rhombohedral Ba4NiRe2O12 (R3m, no. 160)
functional: PBE+U
maximum local spin moment: 1.770 Bohr magnetons

triclinic Na3CuV3O8 (P-1, no. 2)
functional: r²SCAN
maximum local spin moment: 1.700 Bohr magnetons

cubic K3CoF6 (Fm-3m, no. 225), (001) in-plane biaxial strain of +1.5%
functional: rSCAN
maximum local spin moment: 3.240 Bohr magnetons

monoclinic BiVS4 (P2/m, no. 10), (100)-plane biaxial strain: +3%, cell clamped out of plane
functional: PBE+D3(BJ)
remark: doubtful
maximum local spin moment: 0.344 Bohr magnetons